PBEsol predicts that the point defect P_{S} (5-fold site) in CsLiMgS₂ (C2/m, monoclinic) (1 in 12) has a net spin moment of the cell of 1 μB and a largest spin moment on one atom of 0.464 μB.
HISS gives an isolated sheet of Sb₃AsS₆ (remark: doubtful) an electron affinity of 4.29 eV.
PBEsol predicts that Ca substituting for Ta in TaAs (I41md) (1 in 18) has a substitution energy of 1.14 eV.
HISS gives the (010) surface of HNiOCl (R3m) (4.9 Å film) a calculated band gap of 4.57 eV.
BEEF-vdW predicts that the point defect P_{S} (site 4 of 4) in VSn₃S₄Te₄ (P3m1, trigonal) (1 in 12) (remark: doubtful: it includes the strain energy of another functional's geometry) has a substitution energy of 1.64 eV.
PBEsol gives the point defect Zn_{Si} in tetragonal SiS₂ (I-42d, tetragonal) (1 in 8) a net spin moment of the cell of 2 μB and a largest spin moment on one atom of 0.164 μB.
MS-B86bl predicts that the neutral point defect Va_{Cr} (next to 4 Cr and 4 V) in VCr₃ (Cmcm, orthorhombic) (32-atom cell, V-rich) (remark: doubtful: it includes the strain energy of another functional's geometry) has a defect formation energy of 3.18 eV.
r2SCAN gives Zn substituting for Cu in CuAlSe2 (P42/m) (1 in 8) a net spin moment of the cell of 1 μB and a largest spin moment on one atom of 0.274 μB.
HISS gives Y₃Pt (Pnma, orthorhombic) a calculated band gap of 0.00 eV.
MACE-MPA-0 (machine-learned potential) predicts that the point defect Au_{Ni} (14-fold site) in Ni₂Ge (P6₃/mmc, hexagonal) (1 in 24) has a substitution energy of 1.06 eV.
PBEsol gives the neutral point defect K_{Fr} in Fr₂KYBr₆ (Fm-3m, cubic) (40-atom cell, from the pure elements) a defect formation energy of 0.46 eV.
HSE06 gives ScTaGa (P4/nmm, tetragonal) a density of states within about 0.2 eV of the Fermi level of 0.273 states/eV per atom.